The band of the symmetric Mo-Si stretch of SiH bonded to three Mo (2 modes per cell) at the reacting site after the step Si2H6 → SiH3* + SiH3* on pristine Mo(110) (A_cell = 1.1 nm²) was studied in rev-vdW-DF2 (remark: the product may have lower forms), where its mean length of the stretching bonds equals 2.533 Å.
Within r2SCAN, a Ga atom (bonded to 4 O; 3.80 Å from the defect) at an O vacancy (charge 0; the missing O was bonded to 2 In and 1 Ga; nearest metals In at 1.7 Å, Ga at 1.8 Å, In at 2.6 Å, Zn at 3.7 Å and Ga at 3.8 Å) in amorphous In-Ga-Zn oxide (In:Ga:Zn = 10:1:1) (remark: such values missed their lab check; a learned potential made the glass) is found to have a quadrupole coupling C_Q of ⁷¹Ga of 15.1 MHz and a field-gradient asymmetry η of 0.18.